Calculated properties

Crystal, Space group, System, Theory, Remark, Result
NbMoRu2, "P4/mmm, #123", under biaxial strain of +1.5% in the (100) plane, PET-OMAD-S (machine-learned potential), -, E_strain 7.586 meV atom⁻¹; direction-averaged in-plane stress σ_ip (positive for tension) 5.297 GPa
Ga3Al4P2As5, "Cm, #8", under biaxial strain of -1% in the (010) plane, GFN1-xTB (tight binding), -, E_strain 1.736 meV atom⁻¹; direction-averaged in-plane stress σ_ip (positive for tension) -1.254 GPa
CdPb3O4, -, "free-standing 2D crystal, in-plane strain: +1.6%, biaxial", LDA, -, E_strain 3.081 meV atom⁻¹; average in-plane stress (tensile positive) 1.642 N/m
HfTi3Si4, "Pm, #6", "under biaxial strain of +3% in the (001) plane, other dimensions fixed", PET-MAD-S 1.6 (machine-learned potential), -, E_strain 28.17 meV atom⁻¹; direction-averaged in-plane stress σ_ip (positive for tension) 9.226 GPa
YRh3C, "Pm-3m, #221", "uniaxial strain ∥ [111]: +3%, transverse dimensions constant", PBE, -, E_strain 11.71 meV atom⁻¹; uniaxial tensile stress (negative in compression) 8.344 GPa
CdTiPAs, "R3m, #160", under biaxial strain of +1% in the (0001) plane, PBEsol, -, E_strain 1.189 meV atom⁻¹; direction-averaged in-plane stress σ_ip (positive for tension) 0.872 GPa
SnSi4C, "Cm, #8", under biaxial strain of -0.75% in the (010) plane, MACE-MPA-0 (machine-learned potential), -, E_strain 0.887 meV atom⁻¹; direction-averaged in-plane stress σ_ip (positive for tension) -0.985 GPa
Cu5NiSn2, Pmm2, "+2.4% uniaxial strain along [001], other dimensions held", PET-OMat-S (machine-learned potential), -, E_strain 2.995 meV atom⁻¹; uniaxial tensile stress (negative in compression) 2.736 GPa
CsAlO2 (cesium aluminate), "Fd-3m, #227", under biaxial strain of +2% in the (001) plane, PET-OMat-S (machine-learned potential), -, E_strain 4.513 meV atom⁻¹; direction-averaged in-plane stress σ_ip (positive for tension) 2.144 GPa
HfZrSiGeO8, "I-4m2, #119", -1.5% [110] uniaxial strain, PET-OMat-S (machine-learned potential), -, E_strain 1.129 meV atom⁻¹; uniaxial tensile stress (negative in compression) -2.097 GPa
Ba2TiSnO6, P4/mmm, +4.5% uniaxial strain along [110], r2SCAN, -, E_strain 21.01 meV atom⁻¹; uniaxial tensile stress (negative in compression) 11.20 GPa
Zn4SSe2Te, "Pmm2, #25", -2% [100] uniaxial strain, PBEsol, -, E_strain 2.466 meV atom⁻¹; uniaxial tensile stress (negative in compression) -1.633 GPa
CdZnSeTe, Pmm2, -1% biaxial strain in the (001) plane, rev-vdW-DF2, -, E_strain 0.859 meV atom⁻¹; direction-averaged in-plane stress σ_ip (positive for tension) -0.488 GPa
2H-LiNbS2, P63/mmc, -1.2% uniaxial strain along [11-20], CHGNet 0.3.0 (machine-learned potential), -, E_strain 0.484 meV atom⁻¹; uniaxial tensile stress (negative in compression) -0.763 GPa
W2Mo, "Cmme, #67", under biaxial strain of +2.4% in the (001) plane, PET-MAD-S 1.6 (machine-learned potential), -, E_strain 21.42 meV atom⁻¹; direction-averaged in-plane stress σ_ip (positive for tension) 8.730 GPa
YSc6N7, "C2/m, #12", under biaxial strain of +1% in the (010) plane, TPSS, -, E_strain 2.685 meV atom⁻¹; direction-averaged in-plane stress σ_ip (positive for tension) 4.406 GPa
WNb2C3, P-3m1, +1% biaxial strain in the (0001) plane, PET-OMAD-S (machine-learned potential), -, E_strain 2.371 meV atom⁻¹; direction-averaged in-plane stress σ_ip (positive for tension) 3.587 GPa
zinc blende SiGe, -, shear strain of +3.38% between the [110] and [001] directions, revPBE, -, E_strain 5.301 meV atom⁻¹; τ 2.261 GPa
C (carbon), -, "free-standing 2D crystal, uniaxially strained in-plane by +1%, normal to a shortest lattice vector", GFN1-xTB (tight binding), -, E_strain 2.788 meV atom⁻¹; uniaxial stress (tension positive) 3.403 N/m
Cu (copper), -, under biaxial strain of +2% in the (001) plane, GFN1-xTB (tight binding), -, E_strain 2.005 meV atom⁻¹; direction-averaged in-plane stress σ_ip (positive for tension) 1.041 GPa
Nb2WMoS8, "P3m1, #156", under biaxial strain of +1% in the (0001) plane, r2SCAN+D3(BJ), -, E_strain 2.830 meV atom⁻¹; direction-averaged in-plane stress σ_ip (positive for tension) 2.680 GPa
Sn2SeTe, "R-3m, #166", +3% [1-100] uniaxial strain, LDA, -, E_strain 4.915 meV atom⁻¹; uniaxial tensile stress (negative in compression) 1.861 GPa
TlPbI3 (thallium lead iodide), "Cmcm, #63", shear strain of +4.5% between the [001] and [100] directions, PET-MAD-S 1.6 (machine-learned potential), -, E_strain 1.818 meV atom⁻¹; τ 0.305 GPa
alpha-thallium, -, under biaxial strain of +1% in the (0001) plane, PBEsol, doubtful, E_strain 0.971 meV atom⁻¹
double perovskite LiSr2ReO6, "Fm-3m, #225", +3% [111] uniaxial strain, r2SCAN, -, E_strain 5.773 meV atom⁻¹; uniaxial tensile stress (negative in compression) 5.000 GPa
Cd2HgS2Se, "P3m1, #156", under biaxial strain of +1.6% in the (0001) plane, r2SCAN, -, E_strain 3.585 meV atom⁻¹; direction-averaged in-plane stress σ_ip (positive for tension) 1.436 GPa
Pt2NCl, P-4m2, "+1.6% biaxial strain in the (001) plane, other dimensions held", PBEsol, -, E_strain 6.299 meV atom⁻¹; direction-averaged in-plane stress σ_ip (positive for tension) 4.278 GPa
Co3Ni3Cd2C2, P4mm, "+1.5% biaxial strain in the (110) plane, other dimensions held", LDA, doubtful, E_strain 8.062 meV atom⁻¹; direction-averaged in-plane stress σ_ip (positive for tension) 7.690 GPa
ZnSiN2 (zinc silicon nitride), "P3m1, #156", -0.5% [0001] uniaxial strain, PBE, -, E_strain 0.287 meV atom⁻¹; uniaxial tensile stress (negative in compression) -1.733 GPa
TaNbNi6, "Pmm2, #25", under biaxial strain of +0.75% in the (100) plane, SevenNet-l3i5 (machine-learned potential), -, E_strain 1.329 meV atom⁻¹; direction-averaged in-plane stress σ_ip (positive for tension) 2.266 GPa
Ge7Si, "Cmm2, #35", under biaxial strain of +1% in the (001) plane, r2SCAN, -, E_strain 2.300 meV atom⁻¹; direction-averaged in-plane stress σ_ip (positive for tension) 1.769 GPa
GeSiN2O, "P21, #4", under biaxial strain of -3% in the (100) plane, SevenNet-0 (machine-learned potential), -, E_strain 15.01 meV atom⁻¹; direction-averaged in-plane stress σ_ip (positive for tension) -6.080 GPa